compound	symmetry	case	functional	result
La2Ta3O8S2	Pnnm	at 300 kelvin	r2SCAN meta-GGA	median mean free path Λ of thermal energy carriers 52 nm; median vg of heat-carrying phonons 2.6 km s⁻¹; median τph (heat carriers) 17 ps
Ga2Te5	Cc	-	r²SCAN and r²SCAN+rVV10	low-frequency dielectric constant 37.8